DFT results

1. Ga3TeS2, sheet: PBE ionization energy 5.67 eV
2. SnSe2, nanosheet: HSE06 ionization energy 6.49 eV